DFT results

Task: estimate the r2SCAN result for the (111) surface of pyrite-type RuS2 (space group Pa-3) (ending in 3 S over S, from the bulk band edges).
Answer: electron affinity 5.8 eV